Simulation summary

GLLB-SC predicts that ScGaO3 (space group R3c) (-3% uniaxial strain along [0001], other dimensions held) (remark: doubtful) has a directionally averaged hole effective mass (harmonic mean) of 1.104 m₀.